Br(O) in bixbyite In₂O₃ (charge +3, atom: In with 4 O at 2.04 to 2.11 Å and 1 Br at 2.57 Å, 2.6 Å from the defect) was studied in r²SCAN, where its net Bader charge on In in the ground state equals 1.82 e and its Δq_Bader(In) relative to the pristine bulk equals -0.11 e. Within r²SCAN, the V(P)-Hᵢ associate in ZB InP (charge +2, atom: In with 1 H at 1.86 Å and 3 P at 2.56 Å, 1.9 Å from the defect) is found to have a net Bader charge on In in the ground state of 0.84 e and a Δq_Bader(In) relative to the pristine bulk of 0.02 e. Within r²SCAN, the V(In)-Hᵢ associate in GaInO₄Zn in P2/m (Ga and Zn ordered in rows, charge -2, on the In site with 6 O at 2.15 to 2.21 Å, atom: In with 6 O at 2.06 to 2.32 Å, 3.2 Å from the defect) is found to have a net Bader charge on In in the ground state of 1.93 e and a Δq_Bader(In) relative to the pristine bulk of -0.01 e.